Calculated properties

According to PBEsol, an adsorbed Mo2 cluster on fully passivated Si(100)-(2×1) with one Si–OH and one Si–H bond per dimer and every OH on the same side of the dimer row (energetically lowest form found, including reactive binding to the surface) (remark: the same calculation in r2SCAN+rVV10 missed its lab check; an atom lies within the surface; it reacts with the surface, and a lower structure may well be missing) has an energy per atom relative to the bulk metal of 2.56 eV and a binding energy per atom against free atoms (positive if bound) of 4.56 eV.

At the r2SCAN+rVV10 level, Mo_3 on clean monoclinic HfO<sub>2</sub>(-111) (most stable cluster geometry obtained, surface reaction not included) (remark: this method missed its lab check; a much lower form may have been missed; the flat form isn't level) shows an energy per atom relative to the bulk metal of 2.89 eV and a binding energy per atom against free atoms (positive if bound) of 3.09 eV.